Crystal; Space group; Theory; Result
Rh6Sn5Bi; P-6; r²SCAN; "α²F-weighted log-average phonon energy from r2SCAN 12.6 meV; electron–phonon coupling constant times mean square phonon energy in r2SCAN 57 meV²"
Ac2PbSe; P4/mmm; r²SCAN; "α²F-weighted log-average phonon energy from r2SCAN 8.9 meV; product λ⟨ω²⟩ of EPC constant and mean square phonon frequency 12 meV²"
hexagonal YbHg2; P6/mmm, No. 191; r²SCAN; "α²F-weighted log-average phonon energy from r2SCAN 5.5 meV; electron–phonon coupling constant times mean square phonon energy in r2SCAN 14 meV²"
hexagonal Mg2NiAl3; P6_3/mmc, No. 194; r²SCAN; "α²F-weighted log-average phonon energy from r2SCAN 24.8 meV; electron–phonon coupling constant times mean square phonon energy in r2SCAN 258 meV²"
rhombohedral Nb4C3O2; R-3m, No. 166; r²SCAN; "α²F-weighted log-average phonon energy from r2SCAN 21.0 meV; λL (clean limit, r2SCAN) 91 nm; coherence length ξ of the defect-free superconductor calculated with the r2SCAN functional 5 nm; r2SCAN superconducting gap anisotropy on the Fermi surface 23 %; electron–phonon coupling constant times mean square phonon energy in r2SCAN 1659 meV²"
tetragonal Co2Be9Al; P-4m2, No. 115; r²SCAN; "α²F-weighted log-average phonon energy from r2SCAN 45.0 meV; electron–phonon coupling constant times mean square phonon energy in r2SCAN 731 meV²"
half-Heusler ScPtSn; -; r²SCAN; "α²F-weighted log-average phonon energy from r2SCAN 14.6 meV; λL (clean limit, r2SCAN) 54 nm; coherence length ξ of the defect-free superconductor calculated with the r2SCAN functional 888 nm; electron–phonon coupling constant times mean square phonon energy in r2SCAN 136 meV²"
tetragonal Mo4TcGeB2; I4/mcm, No. 140; r²SCAN; "α²F-weighted log-average phonon energy from r2SCAN 15.6 meV; London penetration depth λL in the clean limit 68 nm; coherence length ξ of the defect-free superconductor calculated with the r2SCAN functional 12 nm; r2SCAN superconducting gap anisotropy on the Fermi surface 25 %; electron–phonon coupling constant times mean square phonon energy in r2SCAN 638 meV²"
InSnBi; R3m; r²SCAN; "α²F-weighted log-average phonon energy from r2SCAN 4.6 meV; λL (clean limit, r2SCAN) 40 nm; coherence length ξ of the defect-free superconductor calculated with the r2SCAN functional 64 nm; r2SCAN superconducting gap anisotropy on the Fermi surface 48 %; electron–phonon coupling constant times mean square phonon energy in r2SCAN 73 meV²"
hexagonal LaZnSi; P-6m2, No. 187; r²SCAN; "α²F-weighted log-average phonon energy from r2SCAN 12.4 meV; λL (clean limit, r2SCAN) 73 nm; coherence length ξ of the defect-free superconductor calculated with the r2SCAN functional 155 nm; r2SCAN superconducting gap anisotropy on the Fermi surface 35 %; electron–phonon coupling constant times mean square phonon energy in r2SCAN 152 meV²"
rhombohedral Zr2Nb7Pb; R-3m, No. 166; r²SCAN; "α²F-weighted log-average phonon energy from r2SCAN 10.2 meV; λL (clean limit, r2SCAN) 90 nm; coherence length ξ of the defect-free superconductor calculated with the r2SCAN functional 16 nm; r2SCAN superconducting gap anisotropy on the Fermi surface 19 %; electron–phonon coupling constant times mean square phonon energy in r2SCAN 241 meV²; clean-limit depairing current density 76 MA/cm²"
ThHg3; P63/mmc; r²SCAN; "α²F-weighted log-average phonon energy from r2SCAN 6.2 meV; λL (clean limit, r2SCAN) 59 nm; coherence length ξ of the defect-free superconductor calculated with the r2SCAN functional 1366 nm; product λ⟨ω²⟩ of EPC constant and mean square phonon frequency 28 meV²"
rhombohedral ZrTiN2; R-3m, No. 166; r²SCAN; "α²F-weighted log-average phonon energy from r2SCAN 29.8 meV; λL (clean limit, r2SCAN) 36 nm; coherence length ξ of the defect-free superconductor calculated with the r2SCAN functional 45 nm; r2SCAN superconducting gap anisotropy on the Fermi surface 37 %; electron–phonon coupling constant times mean square phonon energy in r2SCAN 1174 meV²"
tetragonal ZrNb2N; P4/nmm, No. 129; r²SCAN; "α²F-weighted log-average phonon energy from r2SCAN 15.9 meV; λL (clean limit, r2SCAN) 56 nm; coherence length ξ of the defect-free superconductor calculated with the r2SCAN functional 23 nm; r2SCAN superconducting gap anisotropy on the Fermi surface 47 %; electron–phonon coupling constant times mean square phonon energy in r2SCAN 475 meV²; clean-limit depairing current density 135 MA/cm²"
cubic Cu3ZnS4; P-43m, No. 215; r²SCAN; "α²F-weighted log-average phonon energy from r2SCAN 14.5 meV; London penetration depth λL in the clean limit 57 nm; coherence length ξ of the defect-free superconductor calculated with the r2SCAN functional 341 nm; r2SCAN superconducting gap anisotropy on the Fermi surface 41 %; electron–phonon coupling constant times mean square phonon energy in r2SCAN 259 meV²"
monoclinic Ta2Nb4C5N; C2/m, No. 12; r²SCAN; "α²F-weighted log-average phonon energy from r2SCAN 22.9 meV; London penetration depth λL in the clean limit 46 nm; coherence length ξ of the defect-free superconductor calculated with the r2SCAN functional 41 nm; r2SCAN superconducting gap anisotropy on the Fermi surface 30 %; electron–phonon coupling constant times mean square phonon energy in r2SCAN 1146 meV²"
Rh2PdIn3Ge4; I4/mmm; r²SCAN; "α²F-weighted log-average phonon energy from r2SCAN 13.9 meV; electron–phonon coupling constant times mean square phonon energy in r2SCAN 84 meV²"
Nb2V3Ge; P63/mmc; r²SCAN; "α²F-weighted log-average phonon energy from r2SCAN 17.7 meV; λL (clean limit, r2SCAN) 79 nm; coherence length ξ of the defect-free superconductor calculated with the r2SCAN functional 16 nm; r2SCAN superconducting gap anisotropy on the Fermi surface 42 %; electron–phonon coupling constant times mean square phonon energy in r2SCAN 423 meV²"
hexagonal TmGaAl; P-6m2, No. 187; r²SCAN; "α²F-weighted log-average phonon energy from r2SCAN 12.2 meV; λL (clean limit, r2SCAN) 46 nm; coherence length ξ of the defect-free superconductor calculated with the r2SCAN functional 2444 nm; electron–phonon coupling constant times mean square phonon energy in r2SCAN 131 meV²"
tetragonal Ag7TlSe; P4/nmm, No. 129; r²SCAN; "α²F-weighted log-average phonon energy from r2SCAN 8.2 meV; electron–phonon coupling constant times mean square phonon energy in r2SCAN 40 meV²"
CrB-type ThPt; -; r²SCAN; "α²F-weighted log-average phonon energy from r2SCAN 7.9 meV; product λ⟨ω²⟩ of EPC constant and mean square phonon frequency 32 meV²"
Ti4Be2ZnB4; Cmmm; r²SCAN; "α²F-weighted log-average phonon energy from r2SCAN 33.1 meV; electron–phonon coupling constant times mean square phonon energy in r2SCAN 519 meV²"
Pt7Ga; Fm-3m; r²SCAN; "α²F-weighted log-average phonon energy from r2SCAN 8.6 meV; λL (clean limit, r2SCAN) 47 nm; coherence length ξ of the defect-free superconductor calculated with the r2SCAN functional 205 nm; r2SCAN superconducting gap anisotropy on the Fermi surface 72 %; electron–phonon coupling constant times mean square phonon energy in r2SCAN 75 meV²; clean-limit depairing current density 23 MA/cm²"
ε-Ag3Sn; -; r²SCAN; "α²F-weighted log-average phonon energy from r2SCAN 9.0 meV; product λ⟨ω²⟩ of EPC constant and mean square phonon frequency 39 meV²"